First-principles data

According to HSE06, tetragonal Cs2CdO2 (space group I4/mmm) has an E_f of -1.01 eV per atom.